## purple bronze Mo₆O₁₇Tl
DFT-r2SCAN results
formation energy: -2.06 eV/atom